AuRuLa$_4$ (C2/c) was studied in r2SCAN (remark: metallic, and in good metals electrons carry most of the heat), where its K/G equals 2.67, its longitudinal sound velocity equals 2.76 km/s, its transverse sound velocity equals 1.38 km/s, its average sound velocity equals 1.55 km/s, its Debye temperature equals 148 K and its lower limit of lattice thermal conductivity equals 0.32 W m-1 K-1. Within r2SCAN, V$_2$ScRb$_3$O$_8$ (P-3m1) is found to have a K/G of 1.90, a longitudinal sound velocity of 5.01 km/s, a transverse sound velocity of 2.79 km/s, an average sound velocity of 3.10 km/s, a Debye temperature of 363 K and a lower limit of lattice thermal conductivity of 0.91 W m-1 K-1. Ag$_4$LaSr$_3$ (P4/mmm) was studied in r2SCAN (remark: metallic, and in good metals electrons carry most of the heat), where its K/G equals 2.16, its longitudinal sound velocity equals 3.09 km/s, its transverse sound velocity equals 1.65 km/s, its average sound velocity equals 1.85 km/s, its Debye temperature equals 179 K and its lower limit of lattice thermal conductivity equals 0.38 W m-1 K-1. Zn$_2$MgBa$_3$ (P4/mmm) was studied in r2SCAN (remark: metallic, and in good metals electrons carry most of the heat), where its K/G equals 1.45, its longitudinal sound velocity equals 3.01 km/s, its transverse sound velocity equals 1.80 km/s, its average sound velocity equals 2.00 km/s, its Debye temperature equals 179 K and its lower limit of lattice thermal conductivity equals 0.34 W m-1 K-1. HfTe$_4$Cl$_6$ (P-1) was studied in r²SCAN+rVV10, where its K/G equals 2.55, its longitudinal sound velocity equals 2.44 km/s, its transverse sound velocity equals 1.24 km/s, its average sound velocity equals 1.39 km/s, its Debye temperature equals 132 K and its lower limit of lattice thermal conductivity equals 0.28 W m-1 K-1. Within r2SCAN, MgBiO$_3$ (R-3) is found to have a K/G of 1.88, a longitudinal sound velocity of 5.71 km/s, a transverse sound velocity of 3.19 km/s, an average sound velocity of 3.55 km/s, a Debye temperature of 444 K and a lower limit of lattice thermal conductivity of 1.2 W m-1 K-1. YSc2 (C2/m) was studied in r2SCAN (remark: metallic, and in good metals electrons carry most of the heat), where its K/G equals 1.64, its longitudinal sound velocity equals 4.98 km/s, its transverse sound velocity equals 2.89 km/s, its average sound velocity equals 3.21 km/s, its Debye temperature equals 315 K and its lower limit of lattice thermal conductivity equals 0.65 W m-1 K-1. Within r²SCAN+rVV10, C$_9$H$_9$CuNO$_2$S (P-1) is found to have a K/G of 2.57, a longitudinal sound velocity of 3.30 km/s, a transverse sound velocity of 1.67 km/s, an average sound velocity of 1.87 km/s, a Debye temperature of 262 K and a lower limit of lattice thermal conductivity of 0.82 W m-1 K-1. Within r2SCAN, Ca$_3$SeF$_3$ (R-3) is found to have a K/G of 1.69, a longitudinal sound velocity of 5.70 km/s, a transverse sound velocity of 3.28 km/s, an average sound velocity of 3.64 km/s, a Debye temperature of 405 K and a lower limit of lattice thermal conductivity of 0.95 W m-1 K-1. Within r2SCAN, La12Ni6Ga (Im-3) (remark: metallic, and in good metals electrons carry most of the heat) is found to have a K/G of 3.41, a longitudinal sound velocity of 2.88 km/s, a transverse sound velocity of 1.32 km/s, an average sound velocity of 1.49 km/s, a Debye temperature of 147 K and a lower limit of lattice thermal conductivity of 0.34 W m-1 K-1. BiSnSbO6 (P-31c) was studied in r2SCAN, where its K/G equals 2.18, its longitudinal sound velocity equals 5.65 km/s, its transverse sound velocity equals 3.01 km/s, its average sound velocity equals 3.37 km/s, its Debye temperature equals 419 K and its lower limit of lattice thermal conductivity equals 1.1 W m-1 K-1. Within r2SCAN, TiTa3Nb (C2/m) (remark: metallic, and in good metals electrons carry most of the heat) is found to have a K/G of 3.53, a longitudinal sound velocity of 4.37 km/s, a transverse sound velocity of 1.98 km/s, an average sound velocity of 2.23 km/s, a Debye temperature of 255 K and a lower limit of lattice thermal conductivity of 0.68 W m-1 K-1. BeCdTe$_2$ (Cm) was studied in r²SCAN+rVV10, where its K/G equals 2.14, its longitudinal sound velocity equals 3.81 km/s, its transverse sound velocity equals 2.05 km/s, its average sound velocity equals 2.28 km/s, its Debye temperature equals 224 K and its lower limit of lattice thermal conductivity equals 0.48 W m-1 K-1. Within r2SCAN, Ir$_2$Ca (P6$_3$/mmc) (remark: metallic, and in good metals electrons carry most of the heat) is found to have a K/G of 2.33, a longitudinal sound velocity of 4.67 km/s, a transverse sound velocity of 2.44 km/s, an average sound velocity of 2.73 km/s, a Debye temperature of 312 K and a lower limit of lattice thermal conductivity of 0.78 W m-1 K-1. Within r²SCAN+rVV10, CrTi2Te6 (P-3m1) (remark: metallic, and in good metals electrons carry most of the heat) is found to have a K/G of 1.77, a longitudinal sound velocity of 3.12 km/s, a transverse sound velocity of 1.77 km/s, an average sound velocity of 1.97 km/s, a Debye temperature of 196 K and a lower limit of lattice thermal conductivity of 0.41 W m-1 K-1. Ga$_2$RuSc$_6$ (P-62m) was studied in r2SCAN (remark: metallic, and in good metals electrons carry most of the heat), where its K/G equals 2.14, its longitudinal sound velocity equals 5.35 km/s, its transverse sound velocity equals 2.87 km/s, its average sound velocity equals 3.21 km/s, its Debye temperature equals 348 K and its lower limit of lattice thermal conductivity equals 0.82 W m-1 K-1.